Q: What does GGA-PBEsol give for a film with its surfaces parallel to the (100) planes of Ni5Ge (about 11 Å thick, with Pt for the outermost Ni)?
A: The E_vac − EF is 5.31 eV.

Q: What does GGA-PBEsol give for the point defect O_S in CoAsS (space group Pmn21) (1 in 8)?
A: The D(E) averaged from about 0.4 eV below to about 0.4 eV above EF is 0.160 states/eV per atom.

Task: estimate the r²SCAN result for the point defect Ge_B in RbBC4N4 (space group I41/a) (1 in 4) (remark: doubtful: the cell's symmetry or starting geometry may have kept it from a lower structure).
Answer: largest atomic spin magnetic moment 0.076 Bohr magnetons

Q: What does r²SCAN give for Mo3VS5Se3 (space group P3m1)?
A: The D(E) averaged from about 0.4 eV below to about 0.4 eV above EF is 0.102 states/eV per atom, the spin polarization near EF is -45.92 % and the largest atomic spin magnetic moment is 0.951 Bohr magnetons.

Task: estimate the HSE result for B2 LiTl.
Answer: D(E) averaged from about 0.2 eV below to about 0.2 eV above EF 0.302 states/eV per atom and average Fermi velocity 14.60 10⁵ m/s

Q: What does HSE12s give for L10 VIr?
A: The D(E) averaged from about 0.4 eV below to about 0.4 eV above EF is 0.778 states/eV per atom.

Q: What does r²SCAN give for the point defect Cd_Al in In4AlAs4Sb (space group I-4m2) (1 in 5)?
A: The unit cell dimension a is 4.323 Å, the unit cell dimension c is 30.70 Å, the ⟨d⟩ from the doped site to its 4 NNs is 2.671 Å and the volumetric strain based on volume per atom is 0.750 %.

Task: estimate the r²SCAN result for Pd2CuSn (space group P4/mmm).
Answer: unit cell dimension a 3.999 Å and unit cell dimension c 3.839 Å

Task: estimate the r2SCAN+D3(BJ)-ATM result for a freestanding sheet of In2S3 (space group Pbam) (1 layer).
Answer: VBM depth below vacuum 6.75 eV

Q: What does revM06 give for the point defect Cu_i[0] in BeCdZn2S4 (space group R3m) (32-atom cell) (remark: doubtful)?
A: The net spin magnetic moment per cell is 0.250 Bohr magnetons and the largest atomic spin magnetic moment is 0.034 Bohr magnetons.

Task: estimate the DFT-LDA result for a (010)-oriented Ti5In surface (space group Amm2) (5.9 Å film) (remark: doubtful: it includes the strain energy of another functional's geometry).
Answer: γ_surf 1.74 J/m2

Q: What does r²SCAN give for the (110) surface of wolframite-type ScTaO4 (space group P2/c) (11.0 Å film)?
A: The VBM depth below vacuum is 6.74 eV.

Task: estimate the GGA-PBEsol result for the point defect Vac_C[0] (site 2 of 2) in Si2CGe (space group Cmm2) (32-atom cell, from the pure elements).
Answer: defect formation enthalpy ΔHf 1.23 eV

Q: What does HISS give for a (100) film of PtSnSe (about 9 Å thick, with Si for the outermost Sn)?
A: The VBM depth below vacuum is 5.31 eV.

Q: What does GGA-PBEsol give for a (11-20)-oriented FeCo3Ni3 surface (space group R3m) (4.9 Å film)?
A: The γ_surf is 2.76 J/m2.

Q: What does optB88-vdW give for the point defect As_Si in Ta2Ni2GeSi (space group Pmc21) (1 in 4) (remark: doubtful: it includes the strain energy of another functional's geometry)?
A: The substitution energy is 0.87 eV.

Q: What does HSE give for a (100)-oriented CsLiMgS2 surface (space group I-4m2) (8.3 Å film)?
A: The mean NN distance is 2.618 Å, the film thickness (nucleus to nucleus) is 10.03 Å and the shortest interatomic distance d_min is 2.342 Å.

Task: estimate the HSE result for the (110) surface of WCr5 (space group C2/m) (11.0 Å film).
Answer: E_vac − EF 4.10 eV

Q: What does r²SCAN give for the point defect Mo_S[0] (site 4 of 8) in ZrNb2MoS8 (space group P3m1) (36-atom cell) (remark: doubtful: a label or description may not fit the structure that was computed)?
A: The D(E) averaged from about 0.4 eV below to about 0.4 eV above EF is 0.337 states/eV per atom, the spin polarization near EF is 20.93 %, the net spin magnetic moment per cell is 1.645 Bohr magnetons and the largest atomic spin magnetic moment is 1.865 Bohr magnetons.

Q: What does PET-MAD-S 1.6 (machine-learned potential) give for LaScAgGa (space group F-43m)?
A: The cell volume per atom is 23.5 Å3/atom.

Task: estimate the DFT-LDA result for P substituting for Te in Ag2ZnSnS3Te (space group P1) (1 in 4) (remark: doubtful).
Answer: net spin magnetic moment per cell 0.397 Bohr magnetons and largest atomic spin magnetic moment 0.172 Bohr magnetons

Task: estimate the GGA-PBEsol result for the point defect Vac_Zn[0] (11-fold site) in Au6Zn8Sn (space group R-3) (30-atom cell, from the pure elements).
Answer: defect formation enthalpy ΔHf 0.92 eV

Task: estimate the MS-PBEl result for a film with its surfaces parallel to the (110) planes of BaZn (about 11 Å thick, with Zr for the outermost Ba).
Answer: E_vac − EF 3.61 eV

Task: estimate the r²SCAN result for In5PAs4 (space group I4/mmm).
Answer: cell volume per atom 22.5 Å3/atom

Q: What does PET-MAD-S 1.6 (machine-learned potential) give for the point defect Cd_Sn in La3NiSn (space group P63/mmc) (1 in 6)?
A: The substitution energy is 0.55 eV.

Q: What does rVV10 give for Zr2Sn3S5Se5 (space group Cm)?
A: The cell volume per atom is 25.3 Å3/atom.

Q: What does GGA-PBEsol give for a (11-20)-oriented TlCrVI6 surface (space group P312) (3.5 Å film) (remark: doubtful: a label or description may not fit the structure that was computed)?
A: The electron affinity (EA) is 4.49 eV.

Q: What does r2SCAN+D3(BJ) give for a neutral H interstitial in La3MoO6 (space group R-3) (40-atom cell) (remark: not the ground state)?
A: The net spin magnetic moment per cell is 11 Bohr magnetons and the largest atomic spin magnetic moment is 2.013 Bohr magnetons.

Task: estimate the HISS result for a (010)-oriented Ca2Cu2Sn surface (space group C2/c) (11.2 Å film).
Answer: D(E) averaged from about 0.4 eV below to about 0.4 eV above EF 0.288 states/eV per atom

Q: What does DFT-LDA give for Zr3Ti2Ir3 (space group P63/mcm) (remark: doubtful: it includes the strain energy of another functional's geometry)?
A: The formation enthalpy is -0.79 eV/atom.

Task: estimate the HSE result for a (100) film of CaZn2AlSi (about 12 Å thick ({100} on the underlying tetragonal axes), with Ba for the outermost Ca).
Answer: E_vac − EF 3.29 eV

Q: What does rev-vdW-DF2 give for the point defect Vac_Te[0] (site 2 of 2) in Ga8Te2Se3S3 (space group P1) (32-atom cell)?
A: The calculated maximum gap around the Fermi energy is 0.247 eV and the calculated highest occupied to lowest unoccupied eigenvalue gap is 0.247 eV.